Calculated properties

crystal	space group	functional	remark	result	measured
Ca2RhAu	Fm-3m	r2SCAN	-	average volume per atom 21 Å^3/atom	-
clinopyroxene MgFeSi2O6	C2/c	r²SCAN+U	-	maximum local moment m_max 3.48 μB; spontaneous magnetization 0.00 T; energetic preference for ferromagnetism over the lowest-lying alternative ordering -2 meV per magnetic atom	-
K2BeGe3	Imm2	r²SCAN+rVV10	-	average volume per atom 25 Å^3/atom	-
Cu2Sb-type MnZnSb	-	r2SCAN	-	average volume per atom 19 Å^3/atom	-
K2Ca3Ge8	Pm	r2SCAN	-	density ρ 3.67 g cm⁻³; signed distance to the hull of all other phases (positive above) 90 meV atom⁻¹; atomization energy per atom 3.39 eV atom⁻¹	-
SrCaAg2P2	P-3m1	HSE06	-	heat of formation -0.8 eV atom⁻¹	-
B2 CsI	-	r²SCAN+rVV10	-	B0 14 GPa	bulk modulus 12.7 GPa
LiRh4S8	P-3m1	r2SCAN	-	average volume per atom 17 Å^3/atom	-
LiMgVF7	C2	r²SCAN+U	the magnetic order is undecided	magnetic moment 0.1 Bohr magnetons per atom	-
CsLuS2	R-3m	PBE	-	magnetic moment 0.0 Bohr magnetons per atom	-
LuScFe3Co	P213	r2SCAN	-	maximum local moment m_max 2.60 μB; spontaneous magnetization 0.88 T; Fermi-level spin polarization magnitude 21 %; energetic preference for ferromagnetism over the lowest-lying alternative ordering 233 meV per magnetic atom	-
YPt2Sn	P63/mmc	PBE	-	heat of formation -1.0 eV atom⁻¹	-